Calculated properties

crystal; case; method; remark; ΔE for moving the solute from its most stable bulk Ru site to the segregation site (negative = downhill) [eV]
Ti diffusion along the (21-31) twin boundary in hcp Ru; -; DFT-r2SCAN; this method missed its lab check; -0.50
Mo diffusion along the coincidence interface of Ru(0001) with Si-terminated 3C-SiC(111); matched at 4:3 surface cells, rotated by 30°, SiC strained by 1.4% and 1.4%; DFT-r2SCAN; "this method missed its lab check; an idealized interface"; -0.43